Computed values

layered hexagonal (held flat) Al0.75Sc0.25N with Zn on 8.33% of the cation sites and O on 8.33% of the anion sites (stress-free, one quasi-random Al32Sc12Zn4N44O4 cell) was studied in HSE06 on r2SCAN+rVV10 geometries (remark: this method missed its lab check), where its calculated E_gap (counting any defect levels) equals 3.1 eV.

Within harmonic transition-state theory on r2SCAN+rVV10//rev-vdW-DF2, Ru(PF3)_ads → Ru_ads + PF3_ads on ruthenium (0001) (remark: the same calculation in rev-vdW-DF2 missed its lab check on barriers) is found to have a log10(k_rev/s⁻¹) at 300 °C, per site at unit coverages of 8.2.

the conversion of adsorbed CH3CH(CH3)NC(CH3)(O)NCH(CH3)CH3 and adsorbed oxygen into adsorbed CH3CH(CH3)NC(CH3)(O)NC(CH3)CH3 and adsorbed OH on Co(0001) was studied in harmonic transition-state theory on optB88-vdW//rev-vdW-DF2 (remark: the same calculation in rev-vdW-DF2 missed its lab check on barriers), where its log10 k_fwd (s⁻¹ per site, unit coverages) at 200 °C equals -0.7, its log10 k_fwd (s⁻¹ per site, unit coverages) at 300 °C equals 1.6, its log10 k_fwd (s⁻¹ per site, unit coverages) at 400 °C equals 3.3 and its log10(k_rev/s⁻¹) at 300 °C, per site at unit coverages equals 0.3.

c-CHCHCHCHCHCHCHCH/Cu(111) was studied in detailed balance with unit sticking on optB88-vdW//rev-vdW-DF2 (remark: the same calculation in rev-vdW-DF2 missed its lab check on binding energies), where its lg(k_des/s⁻¹) at T = 200 °C equals -0.2, its lg(k_des/s⁻¹) at T = 300 °C equals 2.9 and its lg(k_des/s⁻¹) at T = 400 °C equals 5.0.

Lu3Ir in Pnma, orthorhombic (r2SCAN-optimized geometry with lattice parameters c < a < b) was studied in r2SCAN+SOC + Boltzmann transport with a constant mean free path (remark: not checked against measurements), where its transverse ordinary magnetoresistance Δρ/ρ0 (three-axis mean, B × mean free path = 100 T·nm) equals 3.9 %, its transverse ordinary magnetoresistance Δρ/ρ0 (three-axis mean, B × mean free path = 1000 T·nm) equals 100 %, its orbital Δρ∥/ρ0 averaged over three axes at Bℓ = 100 T·nm equals 1.5 % and its orbital Δρ∥/ρ0 averaged over three axes at Bℓ = 1000 T·nm equals 23 %.

Within HSE06 ΔSCF on r2SCAN geometries, an O atom (neighbours Zn at 1.92 Å (which has 3 O), Zn at 2.05 Å (4 O), Zn at 2.06 Å (4 O), In at 2.18 Å (5 O); 2.78 Å from the defect) at an O vacancy (charge +2; the missing O was bonded to 4 Zn; nearest metals Zn at 2.4 Å, Zn at 2.5 Å, Zn at 2.5 Å, Zn at 2.6 Å and Zn at 2.8 Å) in In-Zn-O in the amorphous phase (In:Zn at. ratio 1:3) (remark: not checked against measurements; a learned potential made the glass; without the cell's charged background, about 0.2 eV higher per unit of positive charge) is found to have an O 1s XPS binding energy shift vs. the mean over O atoms in the defect-free film of 0.62 eV.

Within a collision-limit estimate on ωB97M(2)//PBE0-D3(BJ), the gas-phase reaction [Ga(OtBu)3]2 → 2 Ga(OtBu)3 (remark: not checked against measurements) is found to have a log10 k∞ (s⁻¹), upper bound, 200 °C of -0.8, a log10 k∞ (s⁻¹), upper bound, 300 °C of 2.9 and a log10 k∞ (s⁻¹), upper bound, 400 °C of 5.5.

the SH⁻ + PH2 fragmentation channel in DEA to gaseous PH2(SH) was studied in CCSD(T)//ωB97X-D3(BJ) (remark: not checked against measurements), where its thermodynamic threshold energy at 0 K equals 0.49 eV.

Ni3Sb in Pmmn ((011) top surface, current in that plane and perpendicular to [100], single crystal with fully diffuse surfaces, with the a axis shorter than b) was studied in r2SCAN + a Boltzmann size-effect model (remark: not checked against measurements; its bulk resistivity comes from a calculation that missed its lab check), where its resistivity at 295 K for a film thickness of 5 nm equals 22.4 μΩ-cm, its resistivity at 295 K for a film thickness of 10 nm equals 18.0 μΩ-cm and its resistivity at 295 K for a film thickness of 20 nm equals 15.7 μΩ-cm.

Within GGA-PBEsol, the homoepitaxial Rh adatom on fcc Rh(331) (bulk-truncated surface) (remark: the same calculation in r2SCAN missed its lab check) is found to have an activation energy for migration along [-110] of 0.71 eV and an E_f + Em for diffusion parallel to [-110] of 1.29 eV.

The reaction B-N + H2 → B-H + H-N of one molecule with one B-N bond in H-containing amorphous SiBCN (8 at.% H, simulated as Si28B24N54C8H10) (B bonded to 1 N and 2 C is attacked and N bonded to 1 B and 2 Si leaves, its back bonds at 98° and 130° to the one 1.46 Å bond chosen for a low TS) was studied in r2SCAN on r2SCAN+rVV10 geometries (remark: not checked against measurements; the glass is a bond-switching model; this glass's gap and easiest reactions may be those of defects), where its energy of the molecular precursor state relative to the gas-phase molecule plus the empty glass equals -0.06 eV.

the aqueous reaction Si(NHSiH3)(NH2)2-NHSiH3 + OH⁻ (Si–N scission, SiN_x cluster model) (associative pathway, 3 additional explicit waters, etchant concentration 1 mol/L) was studied in PBE0-D3(BJ)/SMD//B3LYP-D4 (remark: this method missed its lab check; the change with temperature is unreliable; ωB97M-V's Si-N barriers are far below those from measured etch rates), where its lg(k/s⁻¹) per bond from Eyring theory at 80 °C and c(etchant) = 1 mol/L equals 2.1.

gaseous Sn(tBu)(NMe2)3 (name: (tert-butyl)tris(dimethylamido)tin) was studied in binary-encounter-Bethe (BEB) theory on Hartree-Fock orbitals with an ωB97M-V threshold (remark: not checked against measurements), where its rate coefficient for ionization by electron impact (Maxwell–Boltzmann distribution, k_BT_e = 2 eV) equals 1.5e-15 m³/s, its rate coefficient for ionization by electron impact (Maxwell–Boltzmann distribution, k_BT_e = 3 eV) equals 9.2e-15 m³/s, its rate coefficient for ionization by electron impact (Maxwell–Boltzmann distribution, k_BT_e = 5 eV) equals 5.2e-14 m³/s and its rate coefficient for ionization by electron impact (Maxwell–Boltzmann distribution, k_BT_e = 10 eV) equals 2.6e-13 m³/s.

Pca2₁ HfO2 (on a (001) polar-phase template at +2% epitaxial strain, each phase in its own minimum-energy orientation) was studied in r2SCAN+rVV10, where its average Bader charge of Hf equals 2.73 e and its average Bader charge of O equals -1.37 e.

the gas-phase reaction AlH2(EtCp) → AlH2(CH3) + cyclo[C(CH2)CHCHCHCH] was studied in ωB97M(2)//PBE0-D3(BJ) (remark: not checked against measurements), where its ΔHr(T = 298 K) equals 161.1 kJ mol⁻¹.

A B–B defect pair (B_Si–B_Si) in α-quartz silica (charge -1, C1 symmetry, local vibrational mode: the 2nd highest of 3, shared by the defect's B and B, in a phonon gap) was studied in r²SCAN (remark: may lie within the host's longitudinal optical band), where its angle between the c axis and the displacement of the defect B atom farther from its nearest O equals 59 degrees.

Within r2SCAN-D4/SMD//B3LYP-D4, Ge–Ge oxidation by H2O2(aq) in the GeH(GeH3)2-GeH3 cluster model of Ge (oxidation in a single elementary step, 1 molar etchant, 3 more waters included explicitly) (remark: this method missed its lab check; the change with temperature is unreliable; B3LYP-D4 and ωB97M-V disagree, so the saddle may be misplaced; ωB97M-V's barriers for Ge and SiGe are far above those from measured etch rates) is found to have a lg(k/s⁻¹) per bond from Eyring theory at 80 °C and c(etchant) = 1 mol/L of -4.7.

Within HSE06 on r2SCAN geometries, an O atom (bonded to 2 In and 1 Zn; 2.65 Å from the defect) at interstitial H (charge -1; as H on metal; nearest metals Zn at 1.7 Å, Zn at 1.7 Å, In at 2.5 Å, Ga at 3.0 Å and Zn at 3.2 Å) in amorphous In-Ga-Zn oxide (In:Ga:Zn = 2:1:1) (remark: such values missed their lab check; a learned potential made the glass; usually not the lowest form at this charge) is found to have an oxygen-17 quadrupolar coupling C_Q of 3.22 MHz.

Within r²SCAN, molecular O2 at an interstitial site in a-Ga2O3 (cavity-adjacent position occupied in the 0 charge state by spin-triplet O2, both O atoms uncoordinated by metal, εF at the CBM, chemical potential taken from O2 gas) (remark: a learned potential made the glass; not checked against measurements, and a related check on crystals missed; without dispersion; one site in one model; in a larger cell the conduction band may take its electrons) is found to have a formation energy in charge state -1 of 0.64 eV.

the gas-phase ion-pair formation e⁻ + IrCp(py) → Ir(py)⁺ + Cp⁻ + e⁻ (py: pyridine) was studied in ωB97M-V//ωB97X-D3(BJ) (remark: not checked against measurements), where its thermodynamic threshold energy at 0 K equals 9.69 eV.

Within r²SCAN, one H sitting in an O vacancy of amorphous Ga-Zn oxide having Ga:Zn = 1:2 (H attached to both Ga (1.58 Å) and Zn (1.90 Å), 2.54 Å from the closest O, charge state q = +1) (remark: a learned potential made the glass; this method's wavenumbers just missed their lab check) is found to have a frequency of the highest harmonic H mode of 1866 cm^-1 and a QB(H) of -0.44 e.

Within ωB97M-V//ωB97X-D3(BJ), e + ZrCl4(THF) → ZrCl3(THF) + Cl⁻ (dissociative attachment, gas phase) (thf: tetrahydrofuran) (remark: not checked against measurements) is found to have a thermodynamic threshold energy at 0 K of 1.13 eV.

the elementary step CH2N* + * → HCN* + H* on tetragonal WSi2(112) with Si termination was studied in rev-vdW-DF2 (remark: the barrier may be too low, as DFT didn't follow the whole path), where its C-H bond length in the transition state (breaking bond) equals 1.64 angstrom, its ν_imag of the transition state (magnitude, slab frozen) equals 696 cm^-1, its Bader charge on the adsorbate in the transition state (net) equals -2.01 e and its ZPE difference between transition state and initial state equals -0.19 eV.

Within ωB97X-V, the pre-addition complex of RuOF4 with H2O en route to Ru(OH)2F4 in the gas phase (spin multiplicity 1) is found to have an overall charge on the first reactant's atoms by Hirshfeld (stockholder) partitioning of -0.15 e.